Task: estimate the r²SCAN+rVV10 result for thallium calcium chloride (Cmcm).
Answer: bulk modulus B_0 29 GPa

Q: What does DFT (PBEsol) give for IrZr2 (I4/mcm)?
A: The bulk modulus B_0 is 143 GPa.

Task: estimate the r²SCAN+rVV10 result for γ-TiAl (P4/mmm).
Answer: bulk modulus B_0 117 GPa
Measurements on TiAl (γ, P4/mmm) find a bulk modulus of 110 GPa (298 K).

Task: estimate the r2SCAN meta-GGA result for CrPt2 (I4/mmm).
Answer: bulk modulus B_0 222 GPa

Q: What does r2SCAN meta-GGA give for InGa2As3 (Cc)?
A: The bulk modulus B_0 is 67 GPa.

Task: estimate the r2SCAN meta-GGA result for ClSSr (Immm).
Answer: bulk modulus B_0 32 GPa

Q: What does r²SCAN+rVV10 give for Sr8Cu3In4N5 (Immm)?
A: The bulk modulus B_0 is 56 GPa.

Task: estimate the r²SCAN+rVV10 result for CdSe4TeZn4 (I-4m2).
Answer: bulk modulus B_0 61 GPa

Q: What does r2SCAN meta-GGA give for PtGa26As27 (F-43m)?
A: The bulk modulus B_0 is 72 GPa.

Task: estimate the r2SCAN meta-GGA result for Al2GaN3 (Cm).
Answer: bulk modulus B_0 206 GPa

Q: What does r2SCAN meta-GGA give for Al3Si2Sr3 (Cmcm)?
A: The bulk modulus B_0 is 47 GPa.

Q: What does r2SCAN meta-GGA give for Al3RuTh2 (P6_3/mmc)?
A: The bulk modulus B_0 is 109 GPa.

Task: estimate the r²SCAN+rVV10 result for MgCdSi2P4 (I-4).
Answer: bulk modulus B_0 83 GPa

Q: What does r2SCAN meta-GGA give for HgNa2O2 (I4/mmm)?
A: The bulk modulus B_0 is 51 GPa.

Q: What does r2SCAN meta-GGA give for Al3CaPd2 (P6/mmm)?
A: The bulk modulus B_0 is 102 GPa.

Task: estimate the r²SCAN+rVV10 result for MgBr2 (P-3m1).
Answer: bulk modulus B_0 21 GPa